Calculated properties

r2SCAN shifted to the HSE06 gap gives PdZnCs2F6 [Fm-3m, #225] a direct absorption onset at α = 10 μm⁻¹ of 4.00 eV, an α_dir(589 nm) of 0.00 per μm and an ideal solar cell efficiency for a 0.5 μm thick absorber with direct absorption only of 0.6 %.
r2SCAN shifted to the HSE06 gap gives GdAgRb2F6 [Fm-3m, #225] a direct absorption onset at α = 10 μm⁻¹ of 5.98 eV, an α_dir(589 nm) of 0.00 per μm and an ideal solar cell efficiency for a 0.5 μm thick absorber with direct absorption only of 0.0 %.
r2SCAN+rVV10 shifted to the HSE06 gap gives Cs2LiGdI6 [Fm-3m] a direct absorption onset at α = 10 μm⁻¹ of 4.84 eV, an α_dir(589 nm) of 0.00 per μm and an ideal solar cell efficiency for a 0.5 μm thick absorber with direct absorption only of 0.2 %.
r2SCAN shifted to the HSE06 gap gives InF3 [Im-3, #204] a direct absorption onset at α = 10 μm⁻¹ of 7.25 eV, an α_dir(589 nm) of 0.00 per μm and an ideal solar cell efficiency for a 0.5 μm thick absorber with direct absorption only of 0.0 %.